Calculated properties

Task: estimate the BLYP result for ZrMoS4 (P-6m2) (remark: doubtful).
Answer: density of states within about 0.2 eV of the Fermi level 0.164 states/eV per atom

Q: What does r²SCAN give for monoclinic TaNbAsP (Cm, monoclinic)?
A: The density of states within about 0.2 eV of the Fermi level is 0.145 states/eV per atom.

Task: estimate the GGA-PBE result for NiInSn (Amm2) (remark: doubtful).
Answer: density of states within about 0.2 eV of the Fermi level 0.503 states/eV per atom

Task: estimate the GGA-PBE result for δ-Ni5Ga3 (+3% uniaxial strain along [100], other dimensions held).
Answer: density of states within about 0.2 eV of the Fermi level 0.483 states/eV per atom, energy relative to the unstrained cell 6.546 meV/atom and uniaxial stress, positive in tension 5.805 GPa

Q: What does BLYP give for hexagonal Co6PtNi (P-6m2, hexagonal) (-1% uniaxial strain along [11-20])?
A: The density of states within about 0.2 eV of the Fermi level is 0.691 states/eV per atom, the spin polarisation near the Fermi level is -53.07 % and the largest spin moment on one atom is 1.649 μB.

Task: estimate the LDA result for Hf2CSi (R-3m) (at 8 GPa).
Answer: density of states within about 0.2 eV of the Fermi level 0.323 states/eV per atom

Task: estimate the LDA result for 1T-platinum(IV) selenide (remark: doubtful).
Answer: density of states within about 0.2 eV of the Fermi level 0.250 states/eV per atom and mean Fermi velocity 4.019 10⁵ m/s

Task: estimate the revTPSS result for monoclinic Pt4Si3Ge (Pm, monoclinic).
Answer: density of states within about 0.2 eV of the Fermi level 0.237 states/eV per atom

Task: estimate the PBEsol+D3(BJ) result for monoclinic Au3CuSn4 (P2/m, monoclinic) (-1.5% uniaxial strain along [001]).
Answer: density of states within about 0.2 eV of the Fermi level 0.337 states/eV per atom

Q: What does rev-vdW-DF2 give for trigonal AlBP2 (P3m1, trigonal)?
A: The density of states within about 0.2 eV of the Fermi level is 0.290 states/eV per atom.

Q: What does GGA-PBEsol give for orthorhombic Ti2TaAl3 (Pmmm, orthorhombic)?
A: The density of states within about 0.2 eV of the Fermi level is 0.648 states/eV per atom.

Q: What does GGA-PBE give for monoclinic SiSn (Cm, monoclinic) (remark: doubtful)?
A: The density of states within about 0.2 eV of the Fermi level is 0.061 states/eV per atom.

Task: estimate the GGA-PBEsol result for monoclinic Ag3Cu3Sn2 (Pm, monoclinic) (+3% biaxial strain in the (001) plane).
Answer: density of states within about 0.2 eV of the Fermi level 0.296 states/eV per atom, energy relative to the unstrained cell 13.74 meV/atom and mean in-plane stress, positive in tension 4.575 GPa

Q: What does GGA-PBE give for monoclinic SrZrZn4Sb4 (P2/m, monoclinic) (+3% biaxial strain in the (001) plane)?
A: The density of states within about 0.2 eV of the Fermi level is 0.517 states/eV per atom.

Q: What does PBE+D4 give for umangite (Cu3Se2)?
A: The density of states within about 0.2 eV of the Fermi level is 0.837 states/eV per atom.

Task: estimate the LDA result for tetragonal Fe6PtCo (P4/mmm, tetragonal) (+3% biaxial strain in the (110) plane).
Answer: density of states within about 0.2 eV of the Fermi level 0.875 states/eV per atom, spin polarisation near the Fermi level -32.21 % and largest spin moment on one atom 2.613 μB